- NaTl₉Te₆ (space group I4/m): r²SCAN computed band gap 0.00 eV